DFT results

Q: What does r²SCAN give for monoclinic Y₂Mg₃Pd₂ in C2/m?
A: The states at the Fermi level is 0.48 per eV per atom.

Q: What does r²SCAN give for orthorhombic RbK₂LiPb₄ in Cmcm?
A: The energy above hull is 0.0 meV/atom, the cohesive energy is 2.29 eV/atom, the density is 5.56 g/cm³ and the formation energy with spin-orbit coupling is -0.401 eV/atom.

Task: estimate the r²SCAN result for tetragonal Ta₄GaGe in P4/mcc.
Answer: energy of formation -0.33 eV per atom

Q: What does r²SCAN give for La6MnGe2S14 in P3?
A: The shear modulus is 32.9 GPa, the Young's modulus is 84.2 GPa, the Poisson ratio is 0.28, the density is 4.50 g/cm³, the hydrostatic bulk modulus is 64.1 GPa and the universal anisotropy index is 0.13.

Q: What does r²SCAN give for hexagonal CePdTl in P6̄2m?
A: The sizes of spin moments (with spin-orbit coupling, Ce) is 0.87 μB.

Q: What does HSE06 give for K2ThO3 in C2/m?
A: The calculated least direct gap is 5.27 eV, the calculated band gap with spin-orbit coupling is 5.06 eV and the calculated least direct gap with spin-orbit coupling is 5.06 eV.

Task: estimate the r2SCAN shifted to the HSE06 gap with spin–orbit coupling result for orthorhombic Fr₄I₃Cl in Cmmm.
Answer: refractive index at 589 nm (along a) 1.75, refractive index at 589 nm (along b) 1.74 and refractive index at 589 nm (along c) 1.74

Task: estimate the HSE06 result for rhombohedral Ra₂CuO₂Br in R3̄m.
Answer: calculated least direct gap 3.70 eV, calculated band gap with spin-orbit coupling 3.47 eV and calculated least direct gap with spin-orbit coupling 3.67 eV

Task: estimate the r²SCAN result for tetragonal Ba₃NiON₂ in P4/mmm.
Answer: shear modulus 30.2 GPa, Young's modulus 78.8 GPa, Poisson ratio 0.31, density 5.71 g/cm³, hydrostatic bulk modulus 67.1 GPa and universal anisotropy index 0.51

Q: What does r²SCAN give for tetragonal Th₈In in I4/mmm?
A: The states at the Fermi level is 1.33 per eV per atom.

Q: What does HSE06 give for monoclinic C₈H₈BF₂LiN₂O₄ in P2₁/m?
A: The calculated band gap is 5.59 eV.

Q: What does r2SCAN+rVV10 shifted to the HSE06 gap give for C14H6Br2O2 in P-1?
A: The calculated onset above band gap is 0.08 eV, the onset of direct absorption at 10 per μm is 2.45 eV, the direct absorption at 589 nm is 0.00 per μm and the efficiency of an ideal solar cell 0.5 μm thick by direct absorption is 17.3 %.

Q: What does r²SCAN give for monoclinic UFeGe in P2₁/m?
A: The states at the Fermi level per eV per atom of its element (U 6d) is 0.24, the states at the Fermi level per eV per atom of its element (U 5f) is 0.89, the states at the Fermi level per eV per atom of its element (Fe 3d) is 0.36, the states at the Fermi level per eV per atom of its element (Ge 4s) is 0.011 and the states at the Fermi level per eV per atom of its element (Ge 4p) is 0.14.

Q: What does r2SCAN+rVV10 give for trigonal CsNaB₂Br₈ in P3̄?
A: The field gradient Vzz (Cs) is 2.43 ×10²¹ V/m², the field gradient's asymmetry (Cs) is 0.00, the quadrupole coupling size (Cs) is 0.201 MHz, the highest NQR line (Cs) is 0.043 MHz, the field gradient Vzz (Na) is -0.059 ×10²¹ V/m² and the field gradient's asymmetry (Na) is 0.00.

Q: What does r²SCAN give for Al2WO6 in P42/mnm?
A: The volume is 9.6 Å³ per atom.

Q: What does r2SCAN+U+rVV10 give for trigonal (NH₄)₂CrF₅·6H₂O in P3̄c1?
A: The energy of formation is -1.28 eV per atom.

Task: estimate the r2SCAN+rVV10 result for orthorhombic SrLaPt in Pmmn.
Answer: permittivity at 633 nm (ε1) -6.1 and permittivity at 633 nm (ε2) 10

Task: estimate the r²SCAN result for monoclinic Cu₂Cr₃TaS₈ in Pm.
Answer: plasma frequency 1.05 eV, rms Fermi velocity 2.09 ×10⁵ m/s, resistivity times mean free path 109 ×10⁻¹⁶ Ω m², lowest plasma frequency 0.23 eV, highest plasma frequency 1.76 eV and resistivity times mean free path along best axis 41.2 ×10⁻¹⁶ Ω m²

Q: What does r2SCAN+rVV10 give for monoclinic SOF₂ in P2₁/c?
A: The hole mass (along b) is 5.1 m_e, the hole mass (at 11° from the normal to the bc plane) is 8.5 m_e and the hole mass (at 11° from c) is 17 m_e.

Q: What does r2SCAN+rVV10 give for monoclinic Sn₄BiSbTe₂ in P2/m?
A: The plasma frequency is 6.57 eV, the rms Fermi velocity is 9.11 ×10⁵ m/s, the resistivity times mean free path is 11.2 ×10⁻¹⁶ Ω m², the lowest plasma frequency is 6.09 eV, the highest plasma frequency is 6.93 eV and the resistivity times mean free path along best axis is 10.6 ×10⁻¹⁶ Ω m².

Task: estimate the r²SCAN result for tetragonal Sr₂CuGa₇ in P4̄m2.
Answer: mean Bader basin volume (Sr) 18.9 Å³, mean Bader basin volume (Cu) 18.1 Å³ and mean Bader basin volume (Ga) 20.9 Å³

Task: estimate the r²SCAN result for CaMn2As2 in P-3m1.
Answer: shear modulus 39.7 GPa, Young's modulus 97.1 GPa, Poisson ratio 0.22, density 4.62 g/cm³, hydrostatic bulk modulus 58.4 GPa and universal anisotropy index 0.13

Q: What does r²SCAN give for Co2Rh9Ir in P4/mmm?
A: The volume is 13.4 Å³ per atom.

Task: estimate the r²SCAN result for monoclinic CsGaCr₂O₈ in C2/m.
Answer: energy above hull 0.0 meV/atom, cohesive energy 4.75 eV/atom and density 3.63 g/cm³

Task: estimate the r²SCAN result for orthorhombic Zr₃Rh₄Ge₄ in Immm.
Answer: field gradient Vzz (Rh) 3.39 ×10²¹ V/m² and field gradient's asymmetry (Rh) 0.84

Task: estimate the r2SCAN+U result for monoclinic LaAgMgFeO₆ in Pc.
Answer: mean spins with what they induce (Fe) 4 μB

Q: What does r²SCAN give for Ag5Ga2Al4 in C2/m?
A: The width of hyperbolic range is 0.00 eV and the mean interband ε2 from 800 to 2500 nm is 66.

Task: estimate the r2SCAN+U result for Cu2(SeO3)2·H2O in P21/c.
Answer: electrons per atom (filled shells, Cu 3d) 9.2, band centre from the valence band top (filled shells, Cu 3d) -3.18 eV, electrons per atom (filled shells, H 1s) 0.4, band centre from the valence band top (filled shells, H 1s) -7.48 eV, electrons per atom (filled shells, Se 4p) 2.1 and band centre from the valence band top (filled shells, Se 4p) -4.80 eV

Task: estimate the r²SCAN result for triclinic CsKSiO₃ in P1̄.
Answer: nearest neighbours (Si–O) 1.59 Å, nearest neighbours (K–O) 2.72 Å and nearest neighbours (Cs–O) 2.97 Å

Q: What does r²SCAN give for Sr2PdZnAl6 in R-3?
A: The electrons per atom (filled shells, Pd 4d) is 9.4, the band centre from the Fermi level (filled shells, Pd 4d) is -4.53 eV, the electrons per atom (filled shells, Zn 3d) is 9.9, the band centre from the Fermi level (filled shells, Zn 3d) is -7.71 eV, the electrons per atom (filled shells, Al 3p) is 2.5 and the band centre from the Fermi level (filled shells, Al 3p) is -3.38 eV.

Task: estimate the r²SCAN result for CrFeRu2 in P4/mmm.
Answer: width of hyperbolic range 0.00 eV and mean interband ε2 from 800 to 2500 nm 56

Q: What does r²SCAN give for trigonal Rb₃Mg₂CdF₉ in P3̄m1?
A: The mean Bader charge (Rb) is 0.90 e, the mean Bader charge (Mg) is 1.80 e, the mean Bader charge (Cd) is 1.49 e and the mean Bader charge (F) is -0.86 e.